orthorhombic CsZnTiOF$_5$ (space group Imma) by Boltzmann transport at a constant relaxation time (r²SCAN's bands fitted to HSE06's, with spin-orbit coupling) → hole conductivity effective mass at p = 10²¹ cm⁻³ and 600 K 3.04 m_e, thermopower at 600 K for hole doping of 10²¹ cm⁻³ within the constant scattering time approximation 244 μV K⁻¹, ratio of the maximum n-type power factor along the best axis to the worst-axis power factor at the same carrier concentration and 600 K 448.5, ratio of the maximum p-type power factor along the best axis to the worst-axis power factor at the same carrier concentration and 600 K 21.9, N$_v$*K* (n-type, n = 10²¹ cm⁻³, T = 600 K) 4.8, hole complexity factor at 600 K and p = 10²¹ cm⁻³ 3.5
alpha-tungstia (space group P4/nmm) by Boltzmann transport at a constant relaxation time (r²SCAN's bands fitted to HSE06's, with spin-orbit coupling) → hole conductivity effective mass at p = 10²¹ cm⁻³ and 600 K 1.58 m_e, thermopower at 600 K for hole doping of 10²¹ cm⁻³ within the constant scattering time approximation 127 μV K⁻¹, ratio of the maximum n-type power factor along the best axis to the worst-axis power factor at the same carrier concentration and 600 K 1000, ratio of the maximum p-type power factor along the best axis to the worst-axis power factor at the same carrier concentration and 600 K 23.8, N$_v$*K* (n-type, n = 10²¹ cm⁻³, T = 600 K) 1.6, hole complexity factor at 600 K and p = 10²¹ cm⁻³ 1.9